## Al2O6PbZr (P-3m1, trigonal)
PBEsol results
electron band mass: 1.41 m_0

## AgAuMn(100) (I4mm, tetragonal), 5.0 Å thin film
PBEsol+DMFT results
calculated band gap E_g: 0.0 eV

## C3GeSi (Cm, monoclinic), neutral missing Ge atom (site 1 of 2), 50-atom supercell, referenced to the pure elements
HSE06 results
remark: doubtful: it includes the strain energy of another functional's geometry
energy of formation: -0.9 eV

## HfPd2Sr(110) (P4/mmm, tetragonal), 9.6 Å thin film
TM results
calculated band gap E_g: 0.0 eV

## LiCu3Cl4 (I-42m)
GFN1-xTB (tight binding) results
G_H: 11.74 GPa
aggregate Young's modulus Y (VRH): 32.58 GPa
single-crystal elastic constant C11: 56.81 GPa
single-crystal elastic constant C12: 43.89 GPa
single-crystal elastic constant C13: 43.64 GPa
single-crystal elastic constant C33: 56.95 GPa

## S8Se2Sn4Ti (C2/m, monoclinic)
r2SCAN+D3(BJ) results
electron band mass: 1.14 m_0

## Al19MgMo4 (C2, monoclinic), distant pair
PBEsol results
density of states within about 0.4 eV of the Fermi energy: 0.242 states/eV per atom
pair association energy (negative favors association): 0.096 eV

## C3Ge3Si4Sn2 (Pm, monoclinic), neutral missing Si atom (site 3 of 4), 24-atom host supercell
r2SCAN results
average outward displacement of the defect's nearest neighbors: -0.002 Å
maximum host-atom displacement Δr_max: 2.179 Å